According to r2SCAN+rVV10, the band of the rock of CH3 bonded to C (mixed with the rock of CH2 bonded to C and N; the highest in wavenumber of 4 such; one mode per cell) at the reacting site after the step Si-H* + Hf(NEtMe)4 → Si-Hf(NEtMe)3* + HNEtMe on H-terminated Si(100)-(2×1) (one H per dimer atom) (1.2 nm² cell) (remark: not checked against measurements; this method's intensities are noisy on Si and Ge, and weak ones by twofold or more; the product may have lower forms) has an infrared band strength per cell for out-of-plane polarisation of 1.9 km/mol.